Simulation summary

TiN(111), with a full layer of O in the places of the next N, and H on one O in three, F atom (in F4S, which has no bond to the surface; bonded to S; accepting an H bond from O; one of 2 alike) of reacted SF6 (split into F4S (with no bond to the surface) and 2 × F (on Ti)), coverage 1.08 per nm² | PBEsol ΔSCF on r2SCAN+rVV10 geometries (remark: its lab check passed, but had no case like this; an idealized termination; other products may be lower; a charge-transfer final state, so the main line may lie higher) | core-level F 1s binding energy (from the Fermi level, calibrated to one measured line): 685.41 eV
the reaction SiCl3OC(CH3)(CHC(CH3)(O))* → acac* + SiCl3* on Si-terminated CoSi2(111), acac: acetylacetonate | harmonic transition-state theory on r2SCAN+rVV10//rev-vdW-DF2 (remark: the same calculation in rev-vdW-DF2 missed its lab check on barriers; a lower, chelated state may have been missed; DFT didn't follow the whole path) | log10 of the forward rate constant in s⁻¹ (200 °C): -4.6 | log10 of the forward rate constant in s⁻¹ (300 °C): -1.6 | log10 of the forward rate constant in s⁻¹ (400 °C): 0.5
InGaZnO$_{4}$ (amorphous, low density, 5.24 g/cm³), O atom (bonded to 2 Ga and 2 Zn; 3.08 Å from the defect) at interstitial H (charge -1; as H on metal; nearest metals In at 1.8 Å, In at 2.8 Å, Ga at 3.0 Å, Zn at 3.2 Å and In at 3.3 Å) | r²SCAN (remark: not checked against measurements; a learned potential made the glass; usually not the lowest form at this charge; includes a lasting rearrangement of the glass; without the cell's charged background, about 0.2 eV higher per unit of positive charge; with the core hole its sign may differ) | initial-state O 1s binding-energy shift (relative to its element's mean in the defect-free film): 0.63 eV | initial-state O 1s binding-energy shift (relative to the same atom without the defect): 0.00 eV
aqueous equilibrium [GaCl5]²⁻ + Cl⁻ ⇌ [GaCl6]³⁻ | ωB97M-V/SMD//B3LYP-D4 with no outer waters (remark: this method missed its lab check; the method's mean absolute error on like measurements is 8.1 log units) | log10 of the binding constant at 25 °C: -9.4 | standard Gibbs energy of reaction at 25 °C: 53.7 kJ/mol
breaking of the Si–O bond by an aqueous F⁻ ion in a SiF$_{3}$-OSi(NH$_{2}$)$_{3}$ cluster representing silicon oxynitride, with 3 extra explicit water molecules and 1 M etchant, via an associative route | ωB97M-V/SMD//B3LYP-D4 (remark: this method missed its lab check) | Gibbs energy of the reactant complex relative to the separated reactants (25 °C): 37.6 kJ/mol | Gibbs energy of the first intermediate relative to the separated reactants (adduct, 25 °C): -23.7 kJ/mol | Gibbs energy of the second transition state relative to the separated reactants (Si-O forms, 25 °C): 1.7 kJ/mol | Gibbs energy of the second intermediate relative to the separated reactants (adduct, 25 °C): -14.5 kJ/mol | Gibbs energy of the third transition state relative to the separated reactants (H transfer, 25 °C): -10.7 kJ/mol | Gibbs energy of the third intermediate relative to the separated reactants (adduct, 25 °C): -33.7 kJ/mol
solid C12H27S3Sb (SMILES CC(C)(C)[S][Sb]([S]C(C)(C)C)[S]C(C)(C)C), molecular crystal, space group P63, 2 formula units per primitive cell, an ordered model of a disordered crystal | r2SCAN+rVV10//rev-vdW-DF2 (remark: the same calculation in rev-vdW-DF2 missed its lab check on differences between like compounds) | static sublimation energy (no vibrations): 124.8 kJ/mol | sublimation enthalpy at 298 K (estimated as the static energy minus 2RT): 119.8 kJ/mol
amorphous Ga-Zn-O with Ga:Zn = 5:1, O atom (bonded to 2 Ga and 1 Zn; 2.71 Å from the defect) at an O vacancy (charge 0; the missing O was bonded to 2 Ga and 2 Zn; nearest metals Ga at 1.5 Å, Ga at 1.7 Å, Zn at 2.5 Å, Zn at 2.6 Å and Ga at 3.3 Å) | HSE06 on r2SCAN geometries (remark: such values missed their lab check; a learned potential made the glass) | quadrupole coupling C_Q of ¹⁷O: 5.98 MHz
Ag–Cs pair (neutral atoms, isolated), lowest-energy spin-unrestricted solution found | scalar-relativistic r2SCAN | expectation value of S² (0.8 Å apart): 2.06 | expectation value of S² (0.9 Å apart): 0.00 | expectation value of S² (1 Å apart): 0.00 | expectation value of S² (1.1 Å apart): 0.00 | expectation value of S² (1.2 Å apart): 0.00 | expectation value of S² (1.3 Å apart): 0.00